Simulation summary

| Crystal | Symmetry | Case | Method | Remark | Result |
|---|---|---|---|---|---|
| Sr3CaAl4O10 | P1 | - | DFT (PBEsol) | doubtful | harmonic mean of the directional hole effective masses 1.371 m0 |
| CsSr2SbO5 | Immm | - | WC | - | cell volume per atom 16.5 A^3/atom |
| InAl5 | P4/mmm | (110) surface, 10.4 Å film | r2SCAN+rVV10 | - | electron work function 4.26 eV |
| Ta2Nb5 | I4/mmm | (110) surface, 6.9 Å film | r2SCAN meta-GGA | - | calculated energy band gap 0.00 eV |
| MgPdAuZn5 | C2/m | - | r2SCAN+SOC | - | average DOS within approximately ±0.4 eV of the Fermi level 0.292 states/eV per atom |
| ScOBr | Pmmn | sheet, 1 layer | HSE06+D3(BJ) | - | ionization potential (IP) 8.07 eV |
| SbS | P-3m1 | neutral S monovacancy (VS) (site 3 of 3), 36-atom simulation cell, S-rich chemical potentials | MACE-MPA-0 (machine-learned potential) | doubtful: it includes the strain energy of another functional's geometry | formation energy E_f 1.16 eV |
| Nb2RuAl3 | - | (10-10)-oriented film, thickness: approx. 13 Å, indexing: ordered cell | HISS+SOC | - | calculated energy band gap 0.00 eV |
| CdSiN2 | Pna2_1 | (010)-oriented surface, slab thickness = 16.7 Å | DFT (PBEsol) | - | γ_surf 1.88 J/m2 |
| B2S2O9 | - | sheet | vdW-DF3-opt2 | - | ionization potential (IP) 9.69 eV |
| CaC2-type BaO2 | - | (100)-oriented surface, slab thickness = 3.8 Å | HSE12 | - | calculated energy band gap 4.12 eV |
| Zn4SeTe3 | P3m1 | - | r2SCAN meta-GGA | - | calculated maximum gap around the Fermi energy 1.129 eV; calculated energy gap between occupied and unoccupied states 1.129 eV |